Ir₂Cs₃H₉ (P6₃/mmc, no. 194) | r2SCAN meta-GGA | mean Bader charge (Cs): 0.82 e | mean Bader charge (Ir): 0.15 e | mean Bader charge (H): -0.31 e